a-InGaZnO4 (cooling rate 3 K/ps), Zn atom (bonded to 4 O; 1.78 Å from the defect) at an O vacancy (charge 0; the missing O was bonded to 1 In, 1 Ga and 1 Zn; nearest metals Ga at 1.5 Å, Zn at 1.8 Å, In at 1.8 Å, In at 3.4 Å and Zn at 3.4 Å) by LAK on r2SCAN geometries (remark: such values missed their lab check; a learned potential made the glass) → C_Q(⁶⁷Zn) -13.3 MHz